Computed values

With HSE06, we obtain for the (Zn_Al–Ga_Al) defect complex in wurtzite AlN (charge +1, spin 1, about Cs symmetry, nucleus: Zn with 4 N at 1.92 to 2.15 Å, part of the defect, 2.15 Å from the atom with the most spin) (remark: the isotropic part lacks core polarization) a ⁶⁷Zn A-tensor principal value closest to zero of -65.3 MHz, a principal component of A(⁶⁷Zn) with the second-largest absolute value of -66.6 MHz and a ⁶⁷Zn A-tensor principal value (largest by magnitude) of -72.4 MHz. Calculations on the (S_O–Ag_Zn) defect complex in wurtzite ZnO (space group P6₃mc) (charge 0, spin 1/2, about C3v symmetry, nucleus: Zn with 3 O at 1.95 to 1.96 Å and 1 S at 2.27 Å, 3.78 Å from the atom with the most spin, mean of 3 alike) with HSE06 (remark: the isotropic part lacks core polarization) yield a ⁶⁷Zn A-tensor principal value closest to zero of -2.92 MHz, a principal component of A(⁶⁷Zn) with the second-largest absolute value of -3.93 MHz and a ⁶⁷Zn A-tensor principal value (largest by magnitude) of -5.40 MHz. With HSE06, we obtain for the (Zn_Ga–Fe_Ga) defect complex in beta-Ga₂O₃ (space group C2/m) (charge 0, spin 2, on the Ga site with 4 O at a mean 1.84 Å and the Ga site with 6 O at a mean 2.00 Å, about C1 symmetry, nucleus: Zn with 4 O at 1.90 to 2.03 Å, part of the defect, 3.37 Å from the atom with the most spin) (remark: the isotropic part lacks core polarization) a ⁶⁷Zn A-tensor principal value closest to zero of 1.21 MHz, a principal component of A(⁶⁷Zn) with the second-largest absolute value of 1.40 MHz and a ⁶⁷Zn A-tensor principal value (largest by magnitude) of 2.05 MHz. With HSE06, we obtain for the (Cuᵢ–Zn_Al) defect complex in alpha-Al₂O₃ (charge +1, spin 1/2, about C1 symmetry, nucleus: Zn with 6 O at 1.93 to 2.13 Å and 1 Cu at 2.18 Å, part of the defect, 2.18 Å from the atom with the most spin) (remark: the isotropic part lacks core polarization) a ⁶⁷Zn A-tensor principal value closest to zero of -6.32 MHz, a principal component of A(⁶⁷Zn) with the second-largest absolute value of -6.47 MHz and a ⁶⁷Zn A-tensor principal value (largest by magnitude) of -6.56 MHz. With HSE06, we obtain for Zn on Y's site in cubic Y2O3 (space group Ia-3) (charge 0, spin 1/2, on the Y site with 6 O at a mean 2.28 Å, about C1 symmetry, nucleus: Zn with 4 O at 2.00 to 2.21 Å, part of the defect, 2.86 Å from the atom with the most spin) (remark: a lower, rearranged state exists; the isotropic part lacks core polarization) a ⁶⁷Zn A-tensor principal value closest to zero of -10.1 MHz, a principal component of A(⁶⁷Zn) with the second-largest absolute value of -11.5 MHz and a ⁶⁷Zn A-tensor principal value (largest by magnitude) of -11.9 MHz. With HSE06, we obtain for N on O's site next to Zn on In's site in bixbyite In2O3 (space group Ia-3) (charge +2, spin 1, on the In site with 6 O at a mean 2.19 Å, about C1 symmetry, nucleus: Zn with 4 O at 1.98 to 2.10 Å and 1 N at 2.21 Å, part of the defect, 2.21 Å from the atom with the most spin) (remark: the isotropic part lacks core polarization) a ⁶⁷Zn A-tensor principal value closest to zero of 2.40 MHz, a principal component of A(⁶⁷Zn) with the second-largest absolute value of -2.68 MHz and a ⁶⁷Zn A-tensor principal value (largest by magnitude) of -3.77 MHz. Calculations on the (Zn_Ga–Cd_Ga) defect complex in wurtzite GaN (charge -1, spin 1/2, about C1 symmetry, nucleus: Zn with 4 N at 2.00 to 2.02 Å, part of the defect, 2.01 Å from the atom with the most spin) with HSE06 (remark: the isotropic part lacks core polarization) yield a ⁶⁷Zn A-tensor principal value closest to zero of -23.9 MHz, a principal component of A(⁶⁷Zn) with the second-largest absolute value of -30.4 MHz and a ⁶⁷Zn A-tensor principal value (largest by magnitude) of -40.0 MHz.